Computed values

wurtzite GaN [P63mc], +3% biaxial strain in the (11-20) plane by HSE06@PBE => calculated band gap Eg 2.35 eV; vs experiment: unstrained GaN (P63mc): band gap = 3.36 eV (bulk)
AgCu2Sn [Fm-3m] by DFT (PBE) => V/N 16.3 A^3/atom
SnSi5C3Ge3 [P3m1] by revTPSS => density of electronic states g(E) within roughly 0.4 eV on either side of the Fermi level 0.133 states/eV per atom
Nb2RuAg [P4/mmm], using the Nb2RuCu cell parameters by DFT (PBEsol) => calculated band gap Eg 0.00 eV
NiAs-type CrSb by DFT (PBE) => net spin moment 1.40 μB/atom
ordered Sn0.75Si0.25C [P-43m], biaxially strained by -1.2% in the (001) plane by optB86b-vdW => strain-induced change in total energy 3.398 meV per atom, average of the two in-plane principal stresses (tension taken as positive) -3.104 GPa
2H β-GaSe by r²SCAN+D3(BJ) => formation energy -0.69 eV per atom; vs experiment: GaSe (phase not stated): formation enthalpy = -38.5 kcal/mol (298 K)
Ta2N2PBr [Pc] by SevenNet-0 (machine-learned potential) (remark: doubtful: it includes the strain energy of another functional's geometry) => formation energy -0.76 eV per atom
CsCl-type CoSi, biaxially strained by +1.2% in the (111) plane by DFT (PBE) => V/N 10.9 A^3/atom
InAu2Sb3 [P3m1] by SCAN => density of electronic states g(E) within roughly 0.2 eV on either side of the Fermi level 0.554 states/eV per atom
AlB3N2P2 [P3m1] by DFT (r2SCAN) (remark: doubtful) => conduction-band effective mass 0.32 m_0
Ru5Pt3 [P-6m2], -2% biaxial strain in the (0001) plane by DFT (PBEsol) => V/N 13.6 A^3/atom
ordered Mg0.5Zn0.5In2N2F2 [F-43m] by SevenNet-0 (machine-learned potential) => V/N 14.6 A^3/atom
InAlO3, sheet, on the lattice of GaAlO3 by DFT (PBEsol) (remark: doubtful) => ionisation energy 8.50 eV
MgAl2HfO6 [R32] by DFT (LDA) => conduction-band effective mass 0.50 m_0
Ga2AlAs3 [Imm2], (001) biaxial strain, ε∥ = +2%, ε⊥ = 0 by PBEsol+D3(BJ) => conduction-band effective mass 0.05 m_0
AlVO4 [I-4m2], -0.5% biaxial strain in the (100) plane by DFT (PBE) => strain-induced change in total energy 0.647 meV per atom, average of the two in-plane principal stresses (tension taken as positive) -1.685 GPa
1T-HfS2 [P-3m1] by r²SCAN+rVV10 => calculated direct band gap 2.212 eV
CuPt-ordered In0.5Ga0.5P [R3m], biaxially strained by -0.75% in the (0001) plane by MACE-MPA-0+D3(BJ) (machine-learned potential) => strain-induced change in total energy 1.185 meV per atom, average of the two in-plane principal stresses (tension taken as positive) -1.108 GPa
ordered Sr0.5Ca0.5 [Pmma] by DFT (PBE) (remark: doubtful: it includes the strain energy of another functional's geometry) => formation energy 0.02 eV per atom
ordered Sn0.5Ge0.5 [I-4m2], biaxially strained by +0.8% in the (001) plane by DFT (PBEsol) => calculated band gap Eg 0.00 eV
SrHCl [P4/nmm] by HSE06@PBE => calculated direct band gap 5.123 eV
LaCuOS [P4/nmm], biaxially strained by +1% in the (110) plane by DFT (PBE) (remark: without LO-TO splitting) => top zone-centre optical mode 453 cm^-1
Rb2Zn3GeAs4 [C222], biaxially strained by +2% in the (001) plane by DFT (PBEsol) => V/N 24.6 A^3/atom